Formula  System  Method  Remark  Principal value of A(⁶⁹Ga) closest to zero [MHz]  Gallium-69 hyperfine parameter along the principal axis of second-strongest coupling [MHz]  Principal value of A(⁶⁹Ga) with the greatest magnitude [MHz]
GaN  defect pair of a nitrogen vacancy defect and a gallium vacancy defect, charge +3, spin 3/2, about Cs symmetry, nucleus: Ga with 4 N at 1.93 to 1.94 Å, 1.93 Å from the atom with the most spin  HSE06  a state with opposed spins is lower; the ground state is unsure; the isotropic part lacks core polarization  -37.9  -38.2  -39.2